Formula & Symmetry & Case & Functional & Remark & Surface energy γ [J m-2] \\
\hline
Mn$_4$Co$_3$Ni & I4/mmm & (100) surface, 10.0 Å thin film & HSE06 & doubtful: it includes the strain energy of another functional's geometry & 1.34 \\